Calculated properties

Task: estimate the r2SCAN result for an O atom (bonded to 1 In, 1 Ga and 1 Zn; to 1 In, 1 Ga and 2 Zn without the defect; 2.85 Å from the defect) at an O vacancy holding one H (charge -1; as H on metal; the missing O was bonded to 1 In, 1 Ga and 2 Zn; nearest metals Ga at 1.2 Å, Ga at 1.7 Å, Ga at 2.8 Å, Zn at 3.0 Å and In at 3.3 Å) in InGaZnO₄ quenched into the amorphous state at 3 K ps⁻¹ (remark: not checked against measurements; a learned potential made the glass; it may ionize in a larger cell; metals trap two of the electrons, and in HSE06 such forms are almost never as stable as charge +1; without the cell's charged background, about 0.2 eV higher per unit of positive charge; with the core hole its sign may differ).
Answer: O 1s binding energy shift in the initial-state approximation, relative to the O mean in the pristine film -0.15 eV and change in the atom's initial-state O 1s binding energy on introducing the defect -0.51 eV